Simulation summary

Within LAK ΔSCF on r2SCAN geometries, an O atom (of a hydroxyl; neighbours Zn at 1.99 Å (which has 4 O), In at 2.32 Å (6 O); H at 0.962 Å; 0.96 Å from the defect) at interstitial H (charge -1; as a hydroxyl; nearest metals Zn at 2.5 Å, Ga at 2.7 Å, Ga at 2.8 Å, Zn at 2.8 Å and In at 2.9 Å) in a-InGaZnO4 model prepared by cooling at 3 K/ps (remark: a learned potential made the glass; metals trap two of the electrons, and in HSE06 such forms are almost never as stable as charge +1; without the cell's charged background, about 0.2 eV higher per unit of positive charge) is found to have an O 1s chemical shift in binding energy, referenced to the average of all O sites in the defect-free film of 0.38 eV.